First-principles data

formula, symmetry, theory, resistivity times mean free path along worst axis [×10⁻¹⁶ Ω m²], spin polarisation of current [%]
ScTi₂Mn₉, R3̄m, r²SCAN, 33.4, 37